When Al3SrZn2 (P6/mmm, hexagonal) is calculated with DFT (r2SCAN), the formation energy from the elements is -0.2 eV/atom.
When NbTaW (Cmcm, orthorhombic) is calculated with DFT (r2SCAN), the interband contribution to ε2 at 3 eV is 20 and the interband contribution to ε2 at 5 eV is 21.
When BaIr2Si2 (Fddd, orthorhombic) is calculated with DFT (r2SCAN), the volume-specific absorption cross-section σ_abs/V of a small sphere in H₂O (400–700 nm) is 16 μm²/μm³ and the volume-specific absorption cross-section σ_abs/V of a small sphere in H₂O (700–1350 nm) is 11 μm²/μm³.
When NiRhSn4Sr2 (Amm2, orthorhombic) is calculated with DFT (r2SCAN), the unscreened plasma energy of the conduction electrons is 4.29 eV, the smallest principal value of unscreened ħω_p is 3.58 eV, the lowest volume plasmon energy Ep is 12.75 eV, the solar energy absorption of an opaque layer is 47 %, the visible light transmittance of a 10 nm film is 35 % and the bandwidth of hyperbolic dispersion is 0.00 eV.
We ran DFT (r2SCAN) on Ga6InZn6 (Immm, orthorhombic) and found that its volume-specific absorption cross-section σ_abs/V of a small sphere in H₂O (400–700 nm) is 3.3 μm²/μm³ and its volume-specific absorption cross-section σ_abs/V of a small sphere in H₂O (700–1350 nm) is 0.91 μm²/μm³.
When PSe3Te4Y8 (R-3m, rhombohedral) is calculated with r2SCAN+rVV10, the volume per atom is 26 Å³ per atom.
We ran DFT (r2SCAN) on Cu2Ga9La3 (Immm, orthorhombic) and found that its interband contribution to ε2 at 0.5 eV is 80, its interband contribution to ε2 at 0.75 eV is 48, its interband contribution to ε2 at 1 eV is 35, its interband contribution to ε2 at 1.25 eV is 32, its interband contribution to ε2 at 1.5 eV is 30 and its interband contribution to ε2 at 2 eV is 27.
When Ru3Sc2Sn (Cmmm, orthorhombic) is calculated with DFT (r2SCAN), the (ρλ)_max (worst transport axis) is 14.0 ×10⁻¹⁶ Ω m².
When La2SiO4(CN2) (P21/c) is calculated with DFT (r2SCAN), the elastic constant C44 is 31.9 GPa, the elastic constant C55 is 37.3 GPa, the elastic constant C66 is 40.5 GPa, the elastic constant C15 is 1.1 GPa, the elastic constant C25 is -4.3 GPa and the elastic constant C35 is -18.5 GPa.
We ran DFT (r2SCAN) on Mg5Sc4Y (P4/mmm, tetragonal) and found that its average volume of yttrium atoms by Bader partitioning is 23.4 Å^3, its average volume of scandium atoms by Bader partitioning is 18.6 Å^3 and its average volume of magnesium atoms by Bader partitioning is 28.8 Å^3.
We ran r2SCAN+rVV10 on the 151Eu Mössbauer parameters of CuEuScTe3 (Cmcm, orthorhombic) and found that its chemical isomer shift of europium with respect to EuF3 is -12.8 mm/s, its europium nuclear quadrupole coupling e²Qq is -5.79 mm/s, its zz component of the Eu electric-field-gradient tensor in its principal axis system is -4.61 ×10²¹ V/m² and its (Vxx − Vyy)/Vzz at the Eu site is 0.20.
We ran DFT (r2SCAN) on Ag2F7Ge (C2/c, monoclinic) and found that its formation energy from the elements is -1.9 eV/atom.
When Ni9O13Zn2 (C2/m, monoclinic) is calculated with r2SCAN+U, the density is 6.47 g/cm³.
When NbRu6V3 (P21/m, monoclinic) is calculated with DFT (r2SCAN), the dNN(V–Ru) is 2.42 Å, the dNN(Nb–Ru) is 2.65 Å and the dNN(Ru–Ru) is 2.65 Å.
When Pt5GeAs (P4/mmm) is calculated with DFT (r2SCAN), the (ρλ)_max (worst transport axis) is 18.6 ×10⁻¹⁶ Ω m².
We ran DFT (r2SCAN) on HfLi2Pd2 (I4/mmm, tetragonal) and found that its CIE 1976 lightness is 77, its CIE a* is 0.00, its CIELAB b* (+ yellow, − blue) is 19 and its chroma C* is 19.
When C15H13Cl3EuN3O (P-1, triclinic) is calculated with r2SCAN+rVV10, the hole effective density of states (Nv) at 300 K is 1.6e+20 cm^-3, the valence-band separation Ev1 − Ev2 within the VBM spin channel is 0.08 eV and the absolute energy difference between the majority- and minority-spin VBMs is 0.00 eV.
When CaCu2LaPd2 (P-3m1, trigonal) is calculated with DFT (r2SCAN), the shear modulus is 23.7 GPa, the Young modulus is 63.9 GPa, the Poisson's ratio is 0.35, the density is 6.89 g/cm³, the inverse volume compressibility is 65.3 GPa and the universal anisotropy is 0.47.
We ran r2SCAN+rVV10 on NpPbRb2S4 (P2/m, monoclinic) and found that its average volume of rubidium atoms by Bader partitioning is 28.1 Å^3, its average volume of lead atoms by Bader partitioning is 25.0 Å^3, its average volume of neptunium atoms by Bader partitioning is 19.8 Å^3 and its average volume of sulfur atoms by Bader partitioning is 32.3 Å^3.
We ran DFT (r2SCAN) on Sc3Te (Cmcm, orthorhombic) and found that its partial DOS of Sc 3d states at EF per eV and Sc atom is 0.84, its partial DOS of Te 5s states at EF per eV and Te atom is 0.008 and its partial DOS of Te 5p states at EF per eV and Te atom is 0.057.
When BaBr6KU (P-31c, trigonal) is calculated with r2SCAN+U, the Js is 0.093 T.
When Cu5IrSc6 (Cmmm, orthorhombic) is calculated with DFT (r2SCAN), the bulk modulus is 106 GPa.
When C4Cr16Si (C2/m, monoclinic) is calculated with DFT (r2SCAN), the average volume of chromium atoms by Bader partitioning is 10.8 Å^3, the average volume of silicon atoms by Bader partitioning is 14.6 Å^3 and the average volume of carbon atoms by Bader partitioning is 9.9 Å^3.
We ran DFT (r2SCAN) on Al9Mn3Y2 (Cmcm, orthorhombic) and found that its volume per atom is 17 Å³ per atom.